BLYP gives the (101) face of InS4Sc8 (I4/m, No. 87) (3.4 Å film) a D(E) averaged from about 0.2 eV below to about 0.2 eV above EF of 1.593 states/eV per atom.